LaZr7Si8 in Cm / r2SCAN / electronic DOS in a window of about ±0.4 eV centered on the Fermi energy 0.367 states/eV per atom
Hf2SrBaO6 in P4/mmm, tetragonal / PBEsol / cell volume per atom 14.0 Å³/atom